Computed values

Compound & Space group & Case & Method & Remark & Result \\
\hline
Zn$_2$Cd$_3$MgO$_6$ & Cm & neutral O vacancy (site 6 of 6), 24-atom cell & r2SCAN meta-GGA & - & mean radial shift ⟨Δr⟩ of the defect's first neighbours (negative if inward) -0.093 Å; maximum displacement of a host atom from its unrelaxed position 0.502 Å \\
Cd$_4$S$_2$SeTe & Amm2 & - & r2SCAN0 & - & calculated band gap E$_g$ 2.14 eV \\
BiSn$_4$La$_3$ & I4/mcm & Ge atom occupying a Bi lattice site, 1 in 4 & DFT (PBEsol) & - & mean density of states in a window of roughly ±0.4 eV centred on E$_F$ 0.576 states/eV per atom \\
AuCu2Sn3 & P-3m1 & Ge substituting for Sn (site 2 of 3), 1 in 18 & HSE06 hybrid DFT & - & mean density of states in a window of roughly ±0.4 eV centred on E$_F$ 0.267 states/eV per atom \\
AgMgSe$_2$O$_6$ & C2/m & neutral interstitial O, 30-atom cell, from the pure elements & SevenNet-0 (machine-learned potential) & - & E$_f$ -0.16 eV \\
Pd$_5$Pt$_2$ & C2/m & (001)-oriented surface, 6.1 Å film & WC & doubtful: it includes the strain energy of another functional's geometry & surface formation energy 2.12 J/m2 \\
Al$_5$Ni & P$\bar{3}$m1 & (11$\bar{2}$0)-oriented surface, 7.0 Å film & DFT (PBEsol) & - & surface formation energy 1.31 J/m2 \\
rhombohedral graphite (carbon) & R$\bar{3}$m & substitutional S dopant, 1 in 50 & rVV10 & - & energy of substitution 3.94 eV \\
In$_4$NP$_3$ & Amm2 & Si atom occupying an In lattice site (next to 4 P), 1 in 16 & TM & doubtful: it includes the strain energy of another functional's geometry & energy of substitution -1.06 eV \\
L12 Pt3In & Pm-3m & - & r2SCAN meta-GGA & - & mean density of states in a window of roughly ±0.2 eV centred on E$_F$ 0.732 states/eV per atom; ⟨v$_F$⟩ 4.147 10⁵ m/s \\
Al$_3$Pt$_2$ & P$\bar{3}$m1 & In atom occupying an Al lattice site (6-fold site), 1 in 27 & DFT-LDA & doubtful: it includes the strain energy of another functional's geometry & energy of substitution 1.42 eV \\
Ba4Ir3RhSb4F4 & I-42m & - & DFT (PBEsol) & - & atomic volume 21.9 Å3/atom \\
CoMnGe & P$\bar{6}$2m & (10$\bar{1}$0)-oriented surface, 15.8 Å film & r2SCAN meta-GGA & - & surface formation energy 1.61 J/m2 \\
Al$_3$Cu$_2$NiHfSc$_2$ & Amm2 & - & optB86b-vdW & doubtful: it includes the strain energy of another functional's geometry & formation enthalpy -0.53 eV/atom \\
Ca$_2$SrO$_3$ & P$\bar{3}$m1 & (10$\bar{1}$0)-oriented surface, 9.0 Å film & HSE06 hybrid DFT & - & calculated band gap E$_g$ 1.35 eV \\
Ba3Sc2Sb4 & C2/m & neutral Sb vacancy (3-fold site), 36-atom cell & B3LYP & - & calculated largest spacing between adjacent energy levels near the Fermi level 0.777 eV; calculated energy gap between occupied and unoccupied states 0.777 eV; total magnetic moment per cell 1 Bohr magnetons; largest atomic spin magnetic moment 0.162 Bohr magnetons \\